Formula, Space group, Theory, Bulk elastic modulus [GPa]
cubic Ti3HfN4, "Pm-3m, no. 221", SevenNet-l3i5 (machine-learned potential), 274